Simulation summary

crystal & symmetry & method & remark & lowest optical phonon at the zone centre (negative if imaginary) [cm⁻¹] \\
\hline
Li4PbSe2I2 & P4/mmm & MACE-MPA-0 (machine-learned potential) & - & 15.09 \\
W$_{2}$TiVO$_{8}$ & Immm & PET-OMat-S (machine-learned potential) & not the ground state; doubtful: it relaxed to a cell whose proportions differ from the given one's by over 8% & 110.6 \\